| Crystal | Symmetry | Functional | ωp [eV] | r.m.s. Fermi speed [×10⁵ m/s] | ρ0 × λ [×10⁻¹⁶ Ω m²] | Minimum unscreened plasma frequency [eV] | Plasma frequency along the direction where it is highest [eV] | Resistivity × MFP along the best axis [×10⁻¹⁶ Ω m²] |
|---|---|---|---|---|---|---|---|---|
| Ba3Mg4In2 | C2/m | r2SCAN meta-GGA | 2.43 | 3.15 | 29.6 | 2.35 | 2.50 | 28.0 |
| Sc4Ru2CuGa | R-3m | r2SCAN meta-GGA | 4.50 | 4.96 | 12.8 | 4.21 | 4.64 | 12.1 |
| La3PdSi3 | Imm2 | r2SCAN meta-GGA | 1.85 | 2.53 | 41.1 | 0.83 | 2.43 | 26.1 |
| AgAu2Zn2 | C2/m | r2SCAN meta-GGA | 8.14 | 13.5 | 10.3 | 7.15 | 9.13 | 8.47 |